| compound | space group | system | experimental value | functional | remark | result |
|---|---|---|---|---|---|---|
| auricupride (Cu3Au) | - | - | - | DFT-PBEsol | doubtful | mean Fermi velocity ⟨vF⟩ 8.622 10⁵ m/s |
| BiSb5Te9 | - | free-standing 2D crystal | - | DFT-PBE | - | lattice parameter a 4.329 Å; unit-cell edge length b 22.54 Å; average nearest-neighbor distance 3.052 Å; thickness d from the bottommost to the topmost atom 7.492 Å |
| Bi2RuFeO6 | R3 | - | - | PET-OMat-S (machine-learned potential) | - | average volume per atom 13.2 Å^3/atom |
| WReSe4 | P-6m2 | - | - | optB88-vdW | doubtful: it includes the strain energy of another functional's geometry | E_f -0.27 eV atom⁻¹ |
| 6H-SiC | - | +1% biaxial strain parallel to (0001) | unstrained SiC (6H, P63mc): static permittivity = 10.2 (low frequency) | DFT-PBE | - | static εr 10.6 |
| LiSbSe2 | I4_1/amd | +1.5% biaxial strain parallel to (100) | - | DFT-PBEsol | - | total energy per atom referenced to zero strain 3.534 meV atom⁻¹; average of the two in-plane principal stresses (tension taken as positive) 1.661 GPa |
| orthorhombic SiSe2 | - | +3% biaxial strain parallel to (100) | - | HSE06@PBE | - | computed min. direct gap 3.041 eV |
| TiPt3Si3Ge | Pm | uniaxial [010] strain of -2% | - | DFT-PBE | - | average DOS within approximately ±0.2 eV of the Fermi level 0.557 states/eV per atom |
| HfTe3 | - | free-standing 2D crystal | - | DFT-PBEsol | doubtful: the k-mesh, or the interpolation on it, may be too coarse | electron work function 5.10 eV |
| HfZr2TiSi4 | Pm | +2.4% biaxial strain parallel to (100) | - | revTPSS | - | average DOS within approximately ±0.2 eV of the Fermi level 0.265 states/eV per atom |
| HfTi2O6 | C2 | - | - | DFT-HSE06 | - | computed min. direct gap 5.598 eV |
| PtNiAl3 | P3m1 | - | - | SCAN | doubtful: it includes the strain energy of another functional's geometry | E_f -1.01 eV atom⁻¹ |
| AuAlTe2 | P3m1 | -3.6% biaxial strain in the (0001) plane, other dimensions held | - | DFT-PBE | - | average DOS within approximately ±0.2 eV of the Fermi level 0.283 states/eV per atom; mean Fermi velocity ⟨vF⟩ 3.616 10⁵ m/s |
| Pb2FeSe2Te | P3m1 | - | - | DFT-PBE | doubtful: it includes the strain energy of another functional's geometry | E_f -0.20 eV atom⁻¹ |
| Ga2CS | R3m | -2% uniaxial strain along [0001] | - | DFT-PBEsol | without LO-TO splitting | highest-frequency Γ mode without LO–TO splitting 655 1/cm |
| BaPd2As2 | I4/mmm | relaxed from C2/m | - | PW91 | doubtful: it includes the strain energy of another functional's geometry | E_f -0.75 eV atom⁻¹ |
| FeCo3 | Pm-3m | - | - | r2SCAN+rVV10 | doubtful | mean Fermi velocity ⟨vF⟩ 4.834 10⁵ m/s |
| Ag6AlSb | Pmm2 | - | - | MACE-MPA-0 (machine-learned potential) | - | min. optical phonon freq. at Γ (imag. as negative) 48.24 1/cm |
| La2SSe2 | P-6m2 | - | - | PBE+D4 | - | C13 12.22 GPa; C33 124.2 GPa; C44 5.33 GPa; νH 0.409; longitudinal sound velocity vl (polycrystalline) 3.782 km/s; transverse acoustic velocity vT in polycrystalline form 1.482 km/s |
| Zn2SnGeO6 | R3 | - | - | DFT-PBEsol | - | average volume per atom 10.4 Å^3/atom |
| rock-salt HfN | Fm-3m | +1.5% biaxial strain in the (001) plane | - | rSCAN | - | average DOS within approximately ±0.2 eV of the Fermi level 0.290 states/eV per atom; mean Fermi velocity ⟨vF⟩ 11.16 10⁵ m/s |
| Cs2LiSbI6 | Fm-3m | -1.5% biaxial strain parallel to (001) | - | PBE+D4 | - | average electron effective mass 0.33 m_0 |
| TaGe | F-43m | - | - | DFT-PBE | - | average DOS within approximately ±0.2 eV of the Fermi level 0.844 states/eV per atom; mean Fermi velocity ⟨vF⟩ 3.695 10⁵ m/s; C11 99.28 GPa; C12 85.23 GPa; C44 -10.91 GPa |
| MoS2 | - | free-standing 2D crystal, biaxially strained in plane by +1.6% | - | PET-OMAD-S (machine-learned potential) | - | total energy per atom referenced to zero strain 7.245 meV atom⁻¹; avg. in-plane σ2D (tension > 0) 2.478 N/m |